First-principles data

We ran MVS on hafnium molybdenum carbide (Hf5MoC6) [C2/m] and found that its electronic DOS in a window of about ±0.4 eV centered on the Fermi energy is 0.269 states/eV per atom.

When Ba2BiSbO6 [Cm] is calculated with DFT-PBEsol, the formation energy is -2.12 eV/atom.

We ran LAK on Ru2GeSi [P21] (remark: doubtful: the gap is so narrow that the bands may be inverted) and found that its hole effective mass mh* harmonically averaged over directions is 1.310 m₀.

When Ru3Ir2Co7 intermetallic [P3m1] is calculated with DFT-r2SCAN (remark: doubtful: two programs disagree under PBEsol), the magnetization M is 1.16 Bohr magnetons per atom.

We ran r²SCAN+D3(BJ) on Ca3Fe2O5Br2 [I4/mmm] (-4.5% biaxial strain in the (001) plane, other dimensions held) and found that its magnetization M is 0.71 Bohr magnetons per atom.

When magnesium scandium nitride (Mg2ScN) [R-3m] (on the lattice of Mg2InN) is calculated with BEEF-vdW, the single-crystal elastic constant C44 is 19.79 GPa, the VRH Poisson's ratio is 0.305, the polycrystalline P-wave velocity is 6.341 km s⁻¹, the transverse acoustic velocity vT in polycrystalline form is 3.361 km s⁻¹ and the elastic-constant Debye temperature TD is 430.4 K.

We ran DFT (LDA) on HfZr4C4P [I4/mmm] (remark: doubtful: it includes the strain energy of another functional's geometry) and found that its formation energy is -0.96 eV/atom.

We ran DFT (LDA) on Ti2CuAl [Pmmm] and found that its electronic DOS in a window of about ±0.2 eV centered on the Fermi energy is 0.901 states/eV per atom.